First-principles data

With HISS, we obtain for orthorhombic MgCdSe2 in #33 a computed bandgap energy Eg from HISS of 3.01 eV and a computed excess of the smallest direct bandgap over the fundamental bandgap at the HISS level of 0.00 eV.
Calculations on orthorhombic NbW in #65 with DFT-r2SCAN yield a volume of 16.8 Å^3/atom.